With LAK on r²SCAN geometries, we obtain for an In atom (bonded to 4 O and 1 H; to 5 O without the defect; 1.97 Å from the defect) at an O vacancy holding one H (charge +1; as H on metal; the missing O was bonded to 4 In; nearest metals In at 2.2 Å, In at 2.3 Å, In at 2.5 Å, In at 2.5 Å and Ga at 3.5 Å) in amorphous InGaZnO4 with a low mass density of 5.53 g cm⁻³ (remark: such values missed their lab check, which had only other elements; a learned potential made the glass) a ¹¹⁵In quadrupole coupling C_Q (eQV_zz/h) of 213 MHz.